Task: estimate the r2SCAN meta-GGA result for HfPt2Al3 (Pmc21).
Answer: minimum platinum–aluminum bond distance d_min 2.47 Å and minimum hafnium–platinum bond distance d_min 2.78 Å

Q: What does r2SCAN meta-GGA give for the Sc-Hf-Rh compound ScHf2Rh5 (Pbam)?
A: The electric field gradient Vzz at Sc is -1.42 ×10²¹ V/m², the electric field gradient asymmetry η at the scandium nucleus is 0.54, the magnitude of e²qQ/h at the Sc site is 7.55 MHz, the highest ν_NQR(Sc) is 1.57 MHz, the electric field gradient Vzz at Hf is -2.42 ×10²¹ V/m² and the electric field gradient asymmetry η at the hafnium nucleus is 0.59.